Zr4C2SbTe in P-6m2 / r²SCAN / shear modulus G: 73.5 GPa / elastic modulus (E): 188 GPa / Poisson ratio: 0.28 / mass density: 7.30 g/cm^3 / incompressibility K: 144 GPa / universal anisotropic index: 0.74
CoNiSn6 in C2/m, monoclinic / r²SCAN / shear modulus G: 40.6 GPa / elastic modulus (E): 104 GPa / Poisson ratio: 0.28 / mass density: 7.81 g/cm^3 / incompressibility K: 79.2 GPa / universal anisotropic index: 0.31
Ti2CrIr2CuAl2 in P-4m2, tetragonal / r²SCAN / shear modulus G: 88.4 GPa / elastic modulus (E): 229 GPa / Poisson ratio: 0.29 / mass density: 9.64 g/cm^3 / incompressibility K: 185 GPa / universal anisotropic index: 1.3
ZrAgInAl in Pmmm, orthorhombic / r²SCAN / shear modulus G: 56.7 GPa / elastic modulus (E): 144 GPa / Poisson ratio: 0.27 / mass density: 7.36 g/cm^3 / incompressibility K: 105 GPa / universal anisotropic index: 0.21
Cu4O(PO4)2 in P-1, triclinic / r²SCAN / shear modulus G: 41.9 GPa / elastic modulus (E): 108 GPa / Poisson ratio: 0.29 / mass density: 4.51 g/cm^3 / incompressibility K: 70.3 GPa / universal anisotropic index: 1.9
C10H8BrNO2 in P-1, triclinic / r2SCAN+rVV10 / shear modulus G: 4.3 GPa / elastic modulus (E): 11.6 GPa / Poisson ratio: 0.36 / mass density: 1.86 g/cm^3 / incompressibility K: 13.4 GPa / universal anisotropic index: 7.9
Ag2NiTeO6 in P-1, triclinic / r2SCAN+U / shear modulus G: 43.9 GPa / elastic modulus (E): 116 GPa / Poisson ratio: 0.32 / mass density: 6.92 g/cm^3 / incompressibility K: 85.9 GPa / universal anisotropic index: 1.8
Ba2Sr8Mg in C2/m, monoclinic / r²SCAN / shear modulus G: 6.6 GPa / elastic modulus (E): 16.7 GPa / Poisson ratio: 0.27 / mass density: 2.78 g/cm^3 / incompressibility K: 11.9 GPa / universal anisotropic index: 2.6
K4Na2TeO6 in P2_1/c, monoclinic / r²SCAN / shear modulus G: 27.9 GPa / elastic modulus (E): 71.6 GPa / Poisson ratio: 0.28 / mass density: 3.54 g/cm^3 / incompressibility K: 53.5 GPa / universal anisotropic index: 0.50
Ba4TiSb4 in P4_2/nmc, tetragonal / r2SCAN+rVV10 / shear modulus G: 16.1 GPa / elastic modulus (E): 41.8 GPa / Poisson ratio: 0.30 / mass density: 4.98 g/cm^3 / incompressibility K: 34.1 GPa / universal anisotropic index: 0.72
Pd5PtAg4 in P4/mmm, tetragonal / r²SCAN / shear modulus G: 48.9 GPa / elastic modulus (E): 133 GPa / Poisson ratio: 0.36 / mass density: 12.2 g/cm^3 / incompressibility K: 153 GPa / universal anisotropic index: 1.1
dirubidium peroxide in Immm, orthorhombic / r²SCAN / shear modulus G: 11.0 GPa / elastic modulus (E): 29.3 GPa / Poisson ratio: 0.34 / mass density: 3.81 g/cm^3 / incompressibility K: 29.5 GPa / universal anisotropic index: 0.63 [expt.: density 3.8 g/cm³ (orthorhombic, 298 K)]
SrMg3Rh2 in P6/mmm / r²SCAN / shear modulus G: 30.6 GPa / elastic modulus (E): 79.4 GPa / Poisson ratio: 0.30 / mass density: 4.87 g/cm^3 / incompressibility K: 65.4 GPa / universal anisotropic index: 0.02
Ta3Cu2N in P4_132, cubic / r²SCAN / shear modulus G: 118 GPa / elastic modulus (E): 303 GPa / Poisson ratio: 0.29 / mass density: 14 g/cm^3 / incompressibility K: 237 GPa / universal anisotropic index: 0.06
Sc5CuAl4 in P4/mmm, tetragonal / r²SCAN / shear modulus G: 45.4 GPa / elastic modulus (E): 115 GPa / Poisson ratio: 0.27 / mass density: 3.48 g/cm^3 / incompressibility K: 81.9 GPa / universal anisotropic index: 4.2
La2NiCu in P2_1/m, monoclinic / r²SCAN / shear modulus G: 9.6 GPa / elastic modulus (E): 26.9 GPa / Poisson ratio: 0.40 / mass density: 6.89 g/cm^3 / incompressibility K: 45.0 GPa / universal anisotropic index: 0.92